DFT results

formula	system	functional	remark	result
amorphous Si₃N₄ with surface densities of 4.3 NH₂ and 4.3 NH per nm²	HfCl4 adsorbed on a full inhibitor layer of benzotriazole (bound by benzotriazole + NH2* → C6H4N3* + NH3; 3.4 per nm²), less one molecule per cell,, 10 Pa gas pressure, 1.16 nm² cell	transition-state theory on HSE06-D3(BJ)//r2SCAN+rVV10	not checked against measurements; one patch of a glass that a learned potential made; the slab has a lower form; with estimated vibrations	log10 of the fractional coverage of physisorbed or chemisorbed intact molecules in equilibrium with the gas at 250 °C, not counting reactions -0.2
clean Ru(0001) surface	H2O adsorbed on a full inhibitor layer of ethanethiol (bound by EtSH → C2H5S* + ½ H2; 6.3 per nm²), 10 Pa gas pressure, 1.57 nm² cell	transition-state theory on optB88-vdW//r2SCAN+rVV10	r2SCAN+rVV10 missed its lab check on layers' densities and losses	log10 of the fractional coverage of physisorbed or chemisorbed intact molecules in equilibrium with the gas at 250 °C, not counting reactions -11.4
amorphous Al₂O₃ film surface with an areal OH density of 7.2/nm²	H2 adsorbed on a full inhibitor layer of hexamethyldisilazane (bound by SiMe3(NHSiMe3) + H* → SiC3H9* + SiC3H11N; 2.7 per nm²), 10 Pa gas pressure, 1.11 nm² cell	transition-state theory on rev-vdW-DF2//r2SCAN+rVV10	r2SCAN+rVV10 missed its lab check on layers' densities and losses; one patch of a glass that a learned potential made; the slab has a lower form	log10 of the fractional coverage of physisorbed or chemisorbed intact molecules in equilibrium with the gas at 250 °C, not counting reactions -8.2
amorphous HfO₂ film surface with an areal OH density of 6.7/nm²	tetrakis(ethylmethylamido)hafnium adsorbed on a full inhibitor layer of bis(dimethylamino)dimethylsilane (bound by SiMe2(NMe2)2 + H* → SiC4H12N* + C2H7N; 1.7 per nm²), less one molecule per cell,, 10 Pa gas pressure, 1.19 nm² cell	transition-state theory on rev-vdW-DF2//r2SCAN+rVV10	not checked against measurements; crowded by its periodic images; one patch of a glass that a learned potential made; with estimated vibrations	log10 of the fractional coverage of physisorbed or chemisorbed intact molecules in equilibrium with the gas at 250 °C, not counting reactions -5.3
amorphous SiO2 with 4.1 OH per nm²	HfCl4 adsorbed on a full inhibitor layer of benzotriazole (bound by benzotriazole + OH* → C6H4N3* + H2O; 2.1 per nm²), 1.45 nm² cell, gas at 10 Pa	transition-state theory on optB88-vdW//r2SCAN+rVV10	not checked against measurements; one patch of a glass that a learned potential made; the slab has a lower form; with estimated vibrations	log10 of the fractional coverage of physisorbed or chemisorbed intact molecules in equilibrium with the gas at 250 °C, not counting reactions -1.8
clean W(110) surface	MoCl5 adsorbed on a full inhibitor layer of 1,2-ethanedithiol (bound by ethanedithiol → C2H4* + 2 S* + H2; 2.0 per nm²), 10 Pa gas pressure, 1.48 nm² cell	transition-state theory on r2SCAN+rVV10	not checked against measurements; with estimated vibrations	log10 of the fractional coverage of physisorbed or chemisorbed intact molecules in equilibrium with the gas at 400 °C, not counting reactions -4.9
TiN(111) covered by a complete O layer continuing the N sublattice, with H on one third of the O atoms	MoOF4 adsorbed, 10 Pa gas pressure, 0.93 nm² cell	transition-state theory on optB88-vdW//r2SCAN+rVV10	not checked against measurements; crowded by its periodic images; the adsorbed molecule is an ion	log10 of the fractional coverage of physisorbed or chemisorbed intact molecules in equilibrium with the gas at 250 °C, not counting reactions 0.0
O-precovered Mo(110) (θ = 0.5 ML, threefold hollows, 2×1 structure)	butanethiol adsorbed, 10 Pa gas pressure, 1.12 nm² cell	transition-state theory on r2SCAN+rVV10	not checked against measurements	log10 of the fractional coverage of physisorbed or chemisorbed intact molecules in equilibrium with the gas at 250 °C, not counting reactions -0.6